Relaxed structures from a DFT study of a Si dangling bond (backed by three Si) near the interface of Al2O3 on Si(001)

They can include metastable forms and reference structures, such as a clean host or a free molecule. Learned potentials proposed many of the starting structures, and made any amorphous part.

A reaction's end (Al54H6O94Si104), relaxed in r2SCAN:
258
Lattice="10.8885 0 0 0 10.8885 0 0.0498 0.3116 31.9149" pbc="T T T"
O 1.475 4.218 0.021
O 4.04 7.085 0.104
Si 7.88 8.928 0.413
Si 5.149 5.944 0.526
Si 5.959 10.436 0.51
Si 8.35 2.575 0.563
Si 0.261 5.224 0.563
Si 10.694 0.473 0.725
Si 2.605 3.184 0.705
Si 3.026 8.232 0.692
Si 6.876 7.088 1.712
Si 6.824 1.351 1.844
Si 1.365 6.957 1.802
Si 9.548 4.154 1.901
Si 9.471 9.759 1.921
Si 1.44 1.581 1.972
Si 4.128 4.373 1.978
Si 4.256 9.707 1.973
Si 8.185 5.647 3.114
Si 2.821 0.171 3.246
Si 5.518 2.874 3.16
Si 0.016 8.336 3.163
Si 0.009 2.871 3.343
Si 2.711 5.673 3.304
Si 5.564 8.306 3.292
Si 8.181 0.188 3.364
Si 6.863 4.261 4.53
Si 9.546 6.973 4.548
Si 4.154 1.559 4.594
Si 1.386 4.271 4.649
Si 4.134 6.993 4.628
Si 1.403 9.688 4.552
Si 9.557 1.526 4.699
Si 6.864 9.663 4.688
Si 5.492 5.591 5.935
Si 0.06 0.14 5.969
Si 5.484 0.178 5.984
Si 2.769 2.891 5.967
Si 8.191 2.931 5.978
Si 0.015 5.638 5.966
Si 8.234 8.304 5.997
Si 2.762 8.354 5.957
Si 1.409 1.515 7.331
Si 6.849 1.543 7.343
Si 4.135 4.25 7.314
Si 9.559 4.272 7.343
Si 6.843 6.945 7.331
Si 1.406 6.987 7.324
Si 4.109 9.703 7.338
Si 9.595 9.682 7.338
Si 2.752 0.157 8.707
Si 8.229 0.165 8.685
Si 0.031 2.88 8.684
Si 5.476 2.903 8.69
Si 2.776 5.609 8.672
Si 8.204 5.612 8.712
Si 0.057 8.341 8.7
Si 5.48 8.325 8.682
Si 4.12 1.528 10.032
Si 1.403 4.247 10.026
Si 9.569 6.999 10.048
Si 6.863 9.685 10.036
Si 9.569 1.52 10.084
Si 6.847 4.243 10.065
Si 4.133 6.955 10.062
Si 1.392 9.69 10.09
Si 5.518 0.192 11.364
Si 2.743 2.862 11.384
Si 8.174 2.869 11.439
Si 0.042 5.626 11.368
Si 5.532 5.623 11.439
Si 2.757 8.305 11.419
Si 8.21 8.335 11.435
Si 0.025 0.151 11.473
Si 4.159 4.188 12.695
Si 9.538 4.301 12.71
Si 4.18 9.698 12.672
Si 1.401 1.53 12.807
Si 6.828 1.493 12.838
Si 1.378 6.943 12.783
Si 6.902 6.976 12.852
Si 9.518 9.692 12.854
Si 2.817 5.527 14.011
Si 10.839 2.95 14.06
Si 5.524 8.429 14.102
Si 2.85 10.998 14.062
Si 5.445 2.869 14.169
Si 8.268 5.579 14.231
Si 10.872 8.283 14.171
Si 8.146 0.155 14.28
Si 4.144 6.98 15.263
Si 1.439 4.197 15.37
Si 1.432 9.68 15.373
Si 9.494 1.665 15.527
Si 6.822 4.2 15.543
Si 4.096 1.477 15.563
Si 9.592 6.947 15.692
Si 6.762 9.685 15.721
Si 0.456 0.611 16.418
Si 2.156 2.288 16.575
Si 2.666 8.142 16.623
Si 5.678 5.908 16.65
Si 0.513 5.808 16.765
Si 7.948 2.73 17.049
Si 7.965 8.101 17.035
Si 5.585 0.43 17.098
O 1.568 7.02 17.174
O 6.842 6.906 17.302
O 6.958 1.383 17.518
H 0.146 0.324 17.849
H 4.879 5.368 17.768
O 3.59 8.723 17.803
O 2.193 2.355 18.241
O 0.425 5.037 18.212
O 8.506 8.752 18.407
O 8.282 3.345 18.483
O 5.188 0.369 18.739
Al 1.065 3.624 19.249
Al 1.606 0.849 19.283
O 1.493 10.024 19.285
Al 7.017 0.882 19.413
Al 3.733 8.264 19.459
O 8.779 0.605 19.608
O 2.507 4.67 19.587
O 5.434 7.615 19.601
O 0.339 2.051 19.684
O 5.429 4.689 19.829
Al 1.165 6.046 19.751
O 7.923 5.612 19.863
Al 8.643 9.634 19.942
Al 6.261 6.154 20.029
O 2.251 7.471 20.01
Al 7.624 3.775 20.15
O 10.693 7.202 20.096
O 6.579 2.288 20.325
O 6.903 10.164 20.336
Al 4.432 0.199 20.423
Al 0.857 8.776 20.36
O 2.887 1.042 20.511
Al 9.829 1.599 20.631
Al 3.909 4.42 20.571
O 0.291 4.675 20.585
Al 9.123 6.628 20.705
O 4.282 9.391 20.712
O 10.168 9.62 20.814
Al 6.024 8.702 20.981
O 8.079 8.102 21.093
O 9.071 3.132 21.168
O 4.133 3.029 21.629
O 6.107 6.61 21.786
O 5.22 0.725 21.933
O 10.617 0.925 22.044
O 3.408 5.489 22.002
Al 2.814 1.897 22.062
Al 5.849 2.493 22.07
O 6.929 4.049 22.061
Al 10.435 4.429 22.147
O 1.379 9.204 22.121
O 9.086 5.686 22.235
O 1.524 3.102 22.382
Al 10.641 10.029 22.523
O 6.218 9.126 22.75
Al 4.654 6.455 22.754
O 7.368 1.66 22.913
Al 8.212 8.435 22.894
Al 6.668 10.921 22.906
Al 8.327 3.109 22.977
Al 2.174 4.635 22.973
O 0.718 5.594 23.071
Al 7.225 5.566 23.1
O 10 8.295 23.192
O 8.355 10.21 23.244
O 2.184 0.878 23.338
O 3.986 7.952 23.27
Al 2.432 8.759 23.414
Al 0.427 1.8 23.514
O 10.071 3.162 23.452
O 5.295 2.723 23.968
O 5.489 5.56 23.992
Al 10.91 6.984 23.961
O 7.657 7.137 23.959
O 10.741 10.819 24.25
O 7.962 4.343 24.313
Al 4.991 9.165 24.285
O 2.995 4.116 24.421
O 5.739 10.818 24.506
O 1.471 7.834 24.587
Al 4.751 4.194 24.711
O 3.211 9.74 24.741
Al 9.122 10.486 24.836
Al 2.161 0.445 25.09
Al 5.081 1.416 25.091
O 1.044 2.05 25.299
O 10.257 6.17 25.387
Al 8.882 5.054 25.598
Al 7.399 7.661 25.643
O 3.454 1.574 25.709
O 5.716 8.279 25.66
O 8.524 9.05 25.694
Al 2.311 3.167 25.856
O 8.556 0.614 26.189
Al 2.037 8.446 26.193
O 7.715 6.079 26.44
O 1.447 10.224 26.424
O 4.475 4.319 26.491
O 1.846 4.921 26.529
O 5.873 2.015 26.565
O 9.878 4.215 26.824
O 3.485 7.421 26.764
Al 0.29 5.747 26.939
Al 3.384 5.687 27.068
Al 7.344 1.363 27.181
O 0.851 7.537 27.226
Al 5.189 8.088 27.428
Al 8.205 9.747 27.36
Al 4.707 2.838 27.68
O 2.702 2.872 27.743
O 7.27 8.265 27.702
Al 0.391 10.859 27.701
O 9.933 9.708 27.906
Al 9.671 2.944 27.978
O 7.96 2.636 28.179
Al 7.617 6.561 28.166
O 7.031 10.875 28.209
O 10.613 1.495 28.33
O 5.662 6.515 28.261
Al 10.616 8.13 28.447
O 4.685 9.397 28.396
O 9.482 6.818 28.472
O 0.552 5.202 28.698
O 4.398 1.32 28.75
Al 2.671 1.487 28.94
Al 1.922 4.152 28.915
O 3.318 5.255 28.852
O 1.748 10.876 28.933
O 5.594 3.75 28.957
Al 5.439 10.737 29.141
O 7.972 5.208 29.295
Al 5.004 5.379 29.421
Al 7.277 3.621 29.533
Al 9.831 5.34 29.58
O 9.913 3.485 29.663
O 1.642 2.641 29.911
O 0.286 8.625 29.99
Al 10.835 2.05 30.199
Al 1.312 9.925 30.392
H 9.77 8.412 30.842
O 5.629 10.954 30.856
O 5.539 5.55 31.029
H 8.172 10.031 31.038
O 0.386 0.43 31.069
O 7.546 3.168 31.154
O 10.294 5.906 31.175
O 8.97 8.013 31.309
O 2.58 9.506 31.415
H 3.452 2.862 31.533
H 9.3 7.097 31.53
O 9.785 2.003 31.895

A reaction's end (Al54H6O94Si104), relaxed in r2SCAN:
258
Lattice="10.8885 0 0 0 10.8885 0 0.0498 0.3116 31.9149" pbc="T T T"
O 1.453 4.251 0.05
O 4.076 7.109 0.088
Si 8.379 2.586 0.545
Si 0.234 5.297 0.524
Si 5.108 5.9 0.511
Si 6.038 10.452 0.521
Si 10.72 0.461 0.697
Si 2.576 3.206 0.696
Si 3.068 8.258 0.699
Si 7.804 8.834 0.783
Si 1.396 6.974 1.794
Si 6.829 6.963 1.821
Si 6.886 1.364 1.863
Si 9.573 4.17 1.88
Si 1.455 1.568 1.967
Si 4.112 4.356 1.998
Si 4.328 9.684 1.995
Si 9.554 9.761 1.987
Si 2.865 0.167 3.237
Si 5.528 2.86 3.166
Si 8.224 5.599 3.169
Si 0.079 8.323 3.204
Si 0.021 2.869 3.329
Si 2.714 5.678 3.316
Si 8.22 0.187 3.4
Si 5.565 8.271 3.361
Si 4.173 1.551 4.607
Si 6.873 4.234 4.557
Si 1.394 4.263 4.649
Si 9.577 6.968 4.57
Si 1.451 9.69 4.571
Si 9.588 1.538 4.719
Si 4.123 6.974 4.674
Si 6.893 9.651 4.712
Si 0.092 0.14 5.977
Si 5.504 0.169 5.997
Si 2.784 2.889 5.971
Si 8.208 2.919 6.004
Si 0.035 5.625 5.984
Si 5.506 5.577 5.956
Si 8.262 8.296 6.019
Si 2.777 8.352 5.995
Si 1.431 1.515 7.343
Si 4.147 4.24 7.329
Si 6.862 6.936 7.343
Si 1.417 6.98 7.346
Si 9.624 9.68 7.347
Si 6.865 1.532 7.361
Si 9.575 4.268 7.361
Si 4.132 9.699 7.359
Si 2.77 0.155 8.72
Si 8.251 0.157 8.695
Si 0.049 2.875 8.696
Si 5.491 2.894 8.703
Si 2.792 5.603 8.686
Si 8.22 5.607 8.728
Si 0.072 8.336 8.717
Si 5.502 8.318 8.696
Si 4.135 1.524 10.045
Si 1.418 4.243 10.037
Si 6.883 9.679 10.046
Si 9.585 1.516 10.093
Si 6.861 4.238 10.074
Si 4.149 6.95 10.072
Si 9.581 6.997 10.061
Si 1.409 9.687 10.1
Si 5.535 0.187 11.371
Si 2.757 2.859 11.393
Si 8.188 2.864 11.446
Si 0.056 5.623 11.376
Si 5.546 5.619 11.447
Si 2.773 8.301 11.426
Si 8.224 8.332 11.447
Si 0.04 0.147 11.48
Si 4.173 4.185 12.7
Si 9.55 4.299 12.714
Si 4.194 9.695 12.678
Si 1.414 1.528 12.813
Si 6.841 1.49 12.844
Si 1.391 6.941 12.788
Si 6.914 6.973 12.859
Si 9.532 9.691 12.86
Si 2.83 5.525 14.013
Si 10.85 2.947 14.062
Si 5.536 8.427 14.107
Si 2.862 10.997 14.064
Si 5.457 2.867 14.173
Si 8.279 5.576 14.234
Si 10.885 8.281 14.173
Si 8.158 0.152 14.285
Si 4.154 6.978 15.264
Si 1.449 4.197 15.368
Si 1.443 9.681 15.373
Si 9.503 1.665 15.527
Si 6.833 4.2 15.544
Si 4.104 1.478 15.563
Si 9.601 6.947 15.689
Si 6.77 9.687 15.723
Si 0.463 0.61 16.417
Si 2.162 2.289 16.575
Si 2.676 8.143 16.62
Si 5.687 5.907 16.651
Si 0.521 5.809 16.759
Si 7.974 8.1 17.031
Si 5.591 0.435 17.097
Si 7.957 2.731 17.05
O 1.575 7.021 17.162
O 6.852 6.905 17.293
O 6.964 1.388 17.512
H 0.147 0.321 17.844
H 4.889 5.363 17.767
O 3.604 8.721 17.796
O 2.196 2.356 18.237
O 0.43 5.037 18.2
O 8.52 8.752 18.397
O 8.294 3.349 18.48
O 5.187 0.381 18.733
Al 1.058 3.626 19.246
Al 1.608 0.848 19.279
O 1.501 10.023 19.266
Al 7.021 0.887 19.41
Al 3.74 8.26 19.454
O 8.781 0.611 19.599
O 2.501 4.669 19.587
O 5.441 7.61 19.596
O 0.34 2.049 19.677
O 5.424 4.693 19.822
Al 1.163 6.046 19.75
O 7.928 5.613 19.864
Al 8.646 9.635 19.932
Al 6.264 6.151 20.038
O 2.253 7.47 19.995
O 10.694 7.206 20.089
Al 7.638 3.778 20.152
O 6.587 2.297 20.318
Al 0.86 8.779 20.344
O 6.907 10.162 20.309
Al 4.433 0.202 20.418
O 2.887 1.043 20.505
Al 9.829 1.601 20.627
Al 3.908 4.422 20.566
O 0.273 4.678 20.567
Al 9.127 6.631 20.71
O 4.289 9.395 20.697
O 10.175 9.628 20.791
Al 6.033 8.706 20.966
O 8.078 8.105 21.088
O 9.075 3.134 21.167
O 4.136 3.027 21.618
O 6.111 6.61 21.787
O 5.237 0.725 21.918
O 10.612 0.927 22.04
Al 2.804 1.912 22.047
O 3.411 5.488 21.994
Al 5.854 2.496 22.064
O 6.933 4.053 22.061
Al 10.44 4.424 22.14
O 1.376 9.209 22.099
O 9.09 5.688 22.24
O 1.518 3.123 22.357
Al 10.64 10.028 22.503
Al 4.653 6.459 22.747
O 6.222 9.13 22.731
O 7.372 1.666 22.913
Al 8.199 8.43 22.9
Al 6.679 10.925 22.901
Al 8.328 3.118 22.987
Al 2.173 4.645 22.967
O 0.721 5.603 23.044
Al 7.222 5.569 23.112
O 3.969 7.956 23.233
O 9.993 8.292 23.163
O 8.364 10.212 23.23
O 2.171 0.906 23.323
O 10.073 3.163 23.449
Al 2.416 8.756 23.399
Al 0.429 1.805 23.507
Al 10.884 6.973 23.939
O 5.288 2.723 23.956
O 5.479 5.562 23.988
O 7.651 7.133 23.974
Al 4.97 9.176 24.239
O 10.767 10.807 24.236
O 7.948 4.343 24.326
O 2.982 4.125 24.422
O 5.744 10.815 24.49
O 1.447 7.833 24.566
Al 4.745 4.193 24.7
O 3.2 9.769 24.68
Al 9.15 10.464 24.816
Al 2.147 0.434 25.072
Al 5.081 1.409 25.072
O 1.048 2.05 25.296
O 10.254 6.128 25.353
Al 8.848 5.062 25.629
O 5.666 8.266 25.596
O 3.456 1.556 25.689
Al 7.385 7.661 25.677
O 8.583 9.018 25.658
Al 2.333 3.15 25.852
O 8.554 0.57 26.175
Al 1.949 8.415 26.196
O 1.437 10.203 26.432
O 4.486 4.299 26.476
O 7.728 6.093 26.507
O 5.881 1.984 26.554
O 1.883 4.896 26.6
O 9.882 4.195 26.805
O 3.426 7.456 26.755
Al 0.293 5.716 26.896
Al 3.463 5.712 27.102
Al 7.361 1.344 27.167
O 0.758 7.503 27.184
Al 8.229 9.738 27.306
Al 5.148 8.088 27.357
O 7.197 8.283 27.532
Al 4.722 2.824 27.659
O 2.744 2.85 27.725
Al 0.404 10.845 27.738
Al 9.673 2.966 28.002
O 9.925 9.71 27.953
O 5.513 6.464 28.145
O 7.97 2.601 28.18
O 7.053 10.857 28.201
O 10.622 1.504 28.333
Al 7.57 6.649 28.282
Al 10.627 8.122 28.5
O 4.793 9.29 28.538
O 9.39 6.928 28.62
O 0.485 5.224 28.672
O 4.428 1.295 28.767
Al 1.884 4.181 28.811
O 5.593 3.724 28.945
O 3.295 5.242 28.863
O 1.797 10.921 28.93
Al 2.699 1.524 28.951
Al 5.479 10.739 29.136
O 7.968 5.154 29.244
Al 4.981 5.345 29.404
Al 7.278 3.593 29.518
Al 9.789 5.396 29.613
O 9.912 3.493 29.691
H 6.261 8.203 29.8
O 1.648 2.689 29.88
O 0.562 8.58 29.897
O 6.961 7.551 29.986
Al 10.862 2.064 30.177
Al 1.407 9.936 30.38
H 7.627 7.993 30.546
O 5.788 10.891 30.85
O 0.407 0.425 31.049
O 5.436 5.439 31.046
O 7.539 3.137 31.152
O 10.273 5.996 31.173
H 8.478 8.896 31.352
H 3.434 2.888 31.531
O 2.652 9.62 31.483
O 9.799 1.988 31.898

A reaction's end (Al54H6O94Si104), relaxed in r2SCAN:
258
Lattice="10.8885 0 0 0 10.8885 0 0.0498 0.3116 31.9149" pbc="T T T"
O 9.785 1.715 0
O 1.42 4.249 0.028
O 4.041 7.079 0.106
Si 0.217 5.309 0.526
Si 5.114 5.91 0.534
Si 6.031 10.396 0.457
Si 8.381 2.581 0.553
Si 7.768 8.705 0.612
Si 10.715 0.454 0.697
Si 2.546 3.203 0.686
Si 3.048 8.244 0.701
Si 6.871 1.317 1.82
Si 1.383 6.964 1.805
Si 9.557 4.174 1.881
Si 6.806 6.963 1.859
Si 9.499 9.693 1.876
Si 1.446 1.559 1.968
Si 4.1 4.336 1.976
Si 4.323 9.677 1.975
Si 5.517 2.827 3.135
Si 2.859 0.154 3.226
Si 8.203 5.587 3.18
Si 0.04 8.319 3.173
Si 8.203 0.126 3.34
Si 0.009 2.861 3.321
Si 2.708 5.658 3.308
Si 5.541 8.274 3.369
Si 6.854 4.203 4.543
Si 1.429 9.674 4.546
Si 4.165 1.535 4.597
Si 1.384 4.249 4.645
Si 9.564 6.96 4.565
Si 9.566 1.496 4.673
Si 4.107 6.959 4.668
Si 6.881 9.64 4.708
Si 5.492 5.557 5.943
Si 0.076 0.125 5.957
Si 5.495 0.158 5.992
Si 2.775 2.873 5.963
Si 8.195 2.882 5.978
Si 0.024 5.614 5.976
Si 2.753 8.336 5.981
Si 8.248 8.283 6.014
Si 1.416 1.498 7.329
Si 4.135 4.225 7.323
Si 9.561 4.242 7.338
Si 6.849 6.917 7.333
Si 1.402 6.966 7.342
Si 4.116 9.682 7.345
Si 9.613 9.668 7.339
Si 6.854 1.517 7.358
Si 2.757 0.139 8.709
Si 8.241 0.142 8.691
Si 0.037 2.86 8.684
Si 5.481 2.882 8.698
Si 2.781 5.59 8.681
Si 8.21 5.585 8.713
Si 0.059 8.325 8.712
Si 5.487 8.302 8.685
Si 4.124 1.509 10.037
Si 1.406 4.229 10.03
Si 6.871 9.663 10.038
Si 9.576 1.503 10.088
Si 6.851 4.225 10.07
Si 4.139 6.937 10.068
Si 9.569 6.979 10.051
Si 1.399 9.674 10.095
Si 5.525 0.173 11.365
Si 2.747 2.846 11.386
Si 8.18 2.852 11.442
Si 0.046 5.61 11.37
Si 5.538 5.607 11.444
Si 2.764 8.29 11.423
Si 8.214 8.316 11.44
Si 0.032 0.136 11.477
Si 4.163 4.173 12.696
Si 9.542 4.287 12.712
Si 4.186 9.683 12.676
Si 1.406 1.517 12.811
Si 6.833 1.477 12.84
Si 1.382 6.929 12.785
Si 6.905 6.962 12.858
Si 9.522 9.677 12.855
Si 2.823 5.515 14.012
Si 10.844 2.937 14.062
Si 5.529 8.418 14.107
Si 2.855 10.986 14.064
Si 5.45 2.856 14.169
Si 8.273 5.567 14.233
Si 10.878 8.271 14.172
Si 8.151 0.141 14.283
Si 4.148 6.969 15.264
Si 1.443 4.188 15.37
Si 1.435 9.671 15.374
Si 9.498 1.655 15.528
Si 6.825 4.19 15.541
Si 4.099 1.467 15.563
Si 9.596 6.938 15.693
Si 6.765 9.677 15.725
Si 0.459 0.602 16.421
Si 2.159 2.28 16.576
Si 2.671 8.135 16.622
Si 5.683 5.898 16.65
Si 0.517 5.801 16.764
Si 7.952 2.725 17.049
Si 7.969 8.093 17.037
Si 5.589 0.426 17.102
O 1.572 7.013 17.171
O 6.848 6.895 17.299
O 6.962 1.38 17.517
H 0.146 0.313 17.85
H 4.884 5.355 17.766
O 3.599 8.719 17.797
O 2.202 2.353 18.24
O 0.429 5.033 18.209
O 8.514 8.747 18.405
O 8.285 3.349 18.478
O 5.188 0.372 18.739
Al 1.07 3.626 19.25
Al 1.615 0.85 19.287
O 1.508 10.025 19.277
Al 7.022 0.886 19.415
Al 3.743 8.267 19.456
O 8.784 0.611 19.604
O 2.513 4.673 19.583
O 5.445 7.622 19.593
O 0.345 2.052 19.68
O 5.434 4.699 19.825
Al 1.172 6.049 19.75
O 7.932 5.619 19.861
Al 8.65 9.637 19.939
Al 6.27 6.162 20.027
O 2.26 7.473 20.003
Al 7.632 3.782 20.149
O 10.701 7.207 20.093
O 6.585 2.296 20.321
O 6.91 10.165 20.325
Al 4.437 0.202 20.426
Al 0.867 8.781 20.355
O 2.893 1.046 20.513
Al 9.834 1.604 20.628
Al 3.916 4.428 20.569
O 0.296 4.679 20.581
Al 9.131 6.636 20.706
O 4.29 9.394 20.711
O 10.18 9.629 20.803
Al 6.034 8.705 20.98
O 8.089 8.111 21.093
O 9.076 3.137 21.163
O 4.141 3.035 21.621
O 6.114 6.627 21.781
O 5.232 0.731 21.93
O 10.622 0.933 22.041
O 3.417 5.496 21.999
Al 2.82 1.909 22.06
Al 5.856 2.502 22.068
O 6.936 4.061 22.057
Al 10.446 4.437 22.147
O 1.388 9.211 22.111
O 9.094 5.693 22.235
O 1.533 3.117 22.378
Al 10.651 10.035 22.515
Al 4.661 6.467 22.749
O 6.229 9.138 22.747
O 7.373 1.672 22.912
Al 8.217 8.447 22.897
Al 6.679 10.932 22.911
Al 8.334 3.121 22.976
Al 2.182 4.648 22.974
O 0.727 5.606 23.062
Al 7.233 5.578 23.102
O 10.006 8.303 23.181
O 8.368 10.224 23.243
O 2.187 0.894 23.333
O 3.99 7.964 23.261
O 10.078 3.17 23.446
Al 2.436 8.768 23.41
Al 0.435 1.808 23.509
O 5.292 2.735 23.961
O 5.496 5.571 23.984
Al 10.912 6.991 23.954
O 7.666 7.148 23.964
O 10.765 10.82 24.241
O 7.962 4.35 24.313
Al 4.991 9.178 24.277
O 2.998 4.136 24.43
O 5.747 10.83 24.505
O 1.474 7.842 24.579
Al 4.76 4.208 24.709
O 3.213 9.758 24.723
Al 9.145 10.501 24.833
Al 2.157 0.445 25.086
Al 5.083 1.427 25.085
O 1.047 2.058 25.295
O 10.259 6.165 25.369
Al 8.877 5.066 25.601
O 5.712 8.282 25.642
O 3.456 1.577 25.7
Al 7.404 7.68 25.654
O 8.543 9.068 25.691
Al 2.32 3.163 25.852
O 8.586 0.65 26.166
Al 2.015 8.445 26.198
O 1.447 10.226 26.432
O 4.497 4.347 26.487
O 7.723 6.095 26.452
O 5.885 2.041 26.55
O 1.849 4.913 26.56
O 9.877 4.229 26.825
O 3.477 7.431 26.754
Al 0.285 5.755 26.928
Al 7.364 1.385 27.15
Al 3.394 5.701 27.064
O 0.816 7.533 27.197
Al 5.188 8.102 27.412
Al 8.222 9.751 27.358
O 2.737 2.89 27.73
Al 4.731 2.865 27.675
O 7.254 8.283 27.663
Al 0.411 10.87 27.727
O 9.939 9.73 27.934
Al 9.679 2.974 27.997
O 7.022 10.884 28.149
O 7.969 2.638 28.185
Al 7.617 6.593 28.182
O 10.634 1.526 28.333
O 5.662 6.542 28.272
O 4.666 9.416 28.365
O 9.451 6.879 28.519
Al 10.637 8.146 28.477
O 0.529 5.234 28.697
O 4.43 1.347 28.762
O 3.325 5.276 28.847
Al 2.7 1.533 28.939
Al 1.915 4.19 28.867
O 1.793 10.928 28.929
O 5.607 3.772 28.957
Al 5.449 10.742 29.09
O 7.969 5.222 29.298
Al 5.009 5.396 29.422
Al 7.288 3.634 29.532
Al 9.821 5.402 29.613
O 9.916 3.515 29.687
O 1.655 2.691 29.89
O 0.495 8.601 29.92
Al 10.86 2.076 30.189
H 8.406 0.547 30.279
H 8.834 10.828 30.299
Al 1.392 9.941 30.377
O 5.727 10.896 30.807
O 5.536 5.537 31.041
H 9.08 7.923 31.033
O 8.305 8.509 31.016
O 0.426 0.446 31.051
O 7.557 3.144 31.149
O 10.262 6.06 31.17
H 3.413 2.898 31.52
O 2.633 9.587 31.47
